{"compound": "orthorhombic Mg2Cu2SnSb(100) surface", "space_group": "#31", "system": "6.5 Å thick film", "method": "DFT (r2SCAN)", "surface energy [J m⁻²]": 0.98}